Computed values

- initially bare amorphous InGaZnO4, then modified (added HBr: 6.0 per nm²), recoil ejection of Br from the surface, kick along the outward normal to the Br atom, which has 1 Br-Zn bond to the surface and is outermost, 1.16 nm² cell at 0 K, one trajectory after a recoil of 4.982 eV: r²SCAN molecular dynamics (remark: a learned potential made the glass) net upward shift of the bromine atom 14.8 fs into the trajectory 0.50 angstrom, net upward shift of the bromine atom 31.3 fs into the trajectory 1.00 angstrom, net upward shift of the bromine atom 50.8 fs into the trajectory 1.52 angstrom, net upward shift of the bromine atom 73.3 fs into the trajectory 2.02 angstrom, net upward shift of the bromine atom 100.3 fs into the trajectory 2.52 angstrom, net upward shift of the bromine atom 131.8 fs into the trajectory 3.01 angstrom